Within GGA-PBEsol, a neutral S antisite on the Sn site in a sheet of SnS2 (stannic sulfide) (36-atom host supercell) is found to have an ionization potential of 6.70 eV.